crystal	space group	method	bulk modulus K [GPa]
tetragonal La2CoNiC	P4/mmm	DFT-r2SCAN	89
SrLa2Mg9	R-3m	DFT-r2SCAN	34
orthorhombic ScZn2	Imma	DFT-r2SCAN	87
monoclinic Y6SbSe5	C2/m	r2SCAN+rVV10	82
cubic TbBe13	Fm-3c	DFT-r2SCAN	114
tetragonal HfZrFe2Ir2Al2	P-4m2	DFT-r2SCAN	211
rhombohedral Ti4Co7Sn6	R-3m	DFT-r2SCAN	121
cubic Y4AsS3	Pm-3m	DFT-r2SCAN	94
scheelite-type NaLaMo2O8	I-4	DFT-r2SCAN	71
monoclinic Hf2Zr2C3	C2/m	DFT-r2SCAN	184
Mg2Ir3PtSn4	P-4m2	DFT-r2SCAN	121
triclinic C30H34	P-1	r2SCAN+rVV10	10
YPt7	Fm-3m	DFT-r2SCAN	222
tetragonal Ta5Nb3	P4/mmm	DFT-r2SCAN	192
monoclinic La6As2P3S	C2/m	r2SCAN+rVV10	78
Pd5Al3	Pbam	DFT-r2SCAN	175
orthorhombic Ca2Mg2Zn	Cmc2_1	DFT-r2SCAN	30
rhombohedral Ca4Pd2AgAu	R-3m	DFT-r2SCAN	53
triclinic Mn2CrV3(PO4)6	P1	r2SCAN+U	144
orthorhombic ScPtGa4	Cmcm	DFT-r2SCAN	107
hexagonal ZrCo3B2	P6/mmm	DFT-r2SCAN	263
FeOF	Pmc21	r2SCAN+U	149
Sc4GeAsSe2	P2/m	DFT-r2SCAN	85
MoCr2Si	Ama2	DFT-r2SCAN	201
orthorhombic La3Pd4Si4	Immm	DFT-r2SCAN	109
Ta5Cr	C2/m	DFT-r2SCAN	202
triclinic C12H10BrNO	P-1	r2SCAN+rVV10	12
MgHfRuIr	F-43m	DFT-r2SCAN	187
LaIn	P4/mmm	DFT-r2SCAN	47
Y3Mg3Au2Zn	P-62m	DFT-r2SCAN	71
cubic LiEuIrH6	F-43m	DFT-r2SCAN	43
orthorhombic LaY2Pd2AgIn3	Amm2	DFT-r2SCAN	83